First-principles data

With optB88-vdW//r²SCAN+rVV10, we obtain for the reaction Mo(CO)6 → Mo(CO)5* + CO at a full inhibitor layer of trimethoxy(propyl)silane (bound by Si(nPr)(OMe)3 + H* → SiC5H13O2* + CH4O; 2.8 per nm²), less one molecule per cell, on a-SiO₂ with an OH site density of 4.1 sites/nm² (in-plane cell area 1.45 nm²) (remark: not checked against measurements; one patch of a glass that a learned potential made; the slab has a lower form) a transition-state energy (relative to the separated reactants) of 0.24 eV, an activation barrier (from the adsorbed state) of 1.17 eV, a shift of the transition-state energy by the inhibitor (inhibited less uninhibited surface, each at its best site) of 0.10 eV, a reaction energy (from the separated reactants to the adsorbed products) of -0.06 eV and a reaction energy (from the separated reactants to the separated products) of -0.04 eV.